Computed values

Formula & Space group & Case & Theory & Remark & Result \\
\hline
NbSSe$_3$W & No. 156 & - & r2SCAN+rVV10 & - & DOS within ~0.4 eV of E$_F$ 0.394 states/eV per atom \\
C$_3$Ge$_2$Si$_4$Sn & No. 156 & point defect V$_{\mathrm{Ge}}$[0] (3-fold site), 30 atoms/cell & optB88-vdW & - & DOS within ~0.4 eV of E$_F$ 0.144 states/eV per atom \\
ordered Mo$_{0.875}$W$_{0.125}$ & No. 229 & - & TPSS & - & DOS within ~0.4 eV of E$_F$ 0.626 states/eV per atom \\
MoS$_4$Zr & No. 187 & - & GFN1-xTB (tight binding) & doubtful: it relaxed to a cell whose proportions differ from the given one's by over 8% & DOS within ~0.4 eV of E$_F$ 0.219 states/eV per atom; shear modulus (VRH average) 20.28 GPa; polycrystalline Young's modulus (Hill) 53.99 GPa; c$_{11}$ 128.2 GPa; c$_{12}$ 54.92 GPa; c$_{13}$ 16.97 GPa \\